Computed values

## clean (110) surface of molybdenum, reaction MoOCl4 → MoOCl3* + Cl* at a full inhibitor layer of bis(dimethylamino)dimethylsilane (bound by SiMe2(NMe2)2 → SiC6H17N2* + ½ H2; 2.0 per nm²), less one molecule per cell,, 1.54 nm² supercell
r²SCAN+rVV10 results
remark: not checked against measurements; other bonds change too
reaction energy from the separated reactants to the adsorbed products: -7.58 eV

## bare Ru(0001), reaction [C4H9N]H* + HfCp(NMe2)3 → [C4H9N]Hf(C5H5)(NMe2)2* + HNMe2 (HfCp(NMe2)3 = (cyclopentadienyl)tris(dimethylamido)hafnium) at a full inhibitor layer of butylamine (bound by BuNH2 → C4H10N* + ½ H2; 2.5 per nm²), 1.57 nm² cell
rev-vdW-DF2//r²SCAN+rVV10 results
remark: not checked against measurements
reaction energy from the separated reactants to the adsorbed products: 0.04 eV

## dissociation step *CHC → *CH + *C on the (100) facet of TiN terminated by both N and Ti
r²SCAN+rVV10//rev-vdW-DF2 results
remark: not checked against measurements
reaction energy at infinite separation of the adsorbed species: 1.58 eV

## a-Al2O3 (7.2 OH/nm²), reaction [C6H4N3]* + MoCl5 → Cl* + [C6H4N3]MoCl4 at a full inhibitor layer of benzotriazole (bound by benzotriazole + OH* → C6H4N3* + H2O; 3.6 per nm²), less one molecule per cell,, 1.11 nm² supercell
HSE06-D3(BJ)//r²SCAN+rVV10 results
remark: not checked against measurements; one patch of a glass that a learned potential made; the slab has a lower form
reaction energy from the separated reactants to the separated products: 0.57 eV

## COOH* dissociation to CO2* + H* at the (211) surface of iridium
optB88-vdW//rev-vdW-DF2 results
remark: not checked against measurements
reaction energy at infinite separation of the adsorbed species: -0.01 eV

## hydrogen abstraction from CH3OH* by hfac* yielding CH3O* and Hhfac* on the (111) face of rhodium, Hhfac: hexafluoroacetylacetone (enol), hfac: hexafluoroacetylacetonate
optB88-vdW//rev-vdW-DF2 results
remark: not checked against measurements
reaction energy at infinite separation of the adsorbed species: -0.10 eV

## methylated amorphous SiO2 (a model of SiOCH), with 2.8 Si-CH3 and 1.4 OH per nm², reaction [C4H10O3P]* + Ru(PhEt)(Et-chd) → [C4H10O3P]Ru(PhEt)* + Et-chd (Ru(PhEt)(Et-chd) = (1-ethyl-1,4-cyclohexadiene)(ethylbenzene)ruthenium) at a full inhibitor layer of butylphosphonic acid (bound by BuPO3H2 + OH* → PC4H10O3* + H2O; 0.7 per nm²), 1.45 nm² cell
HSE06-D3(BJ)//r²SCAN+rVV10 results
remark: not checked against measurements; one patch of a glass that a learned potential made; the slab may have a lower form
reaction energy from the separated reactants to the separated products: 2.45 eV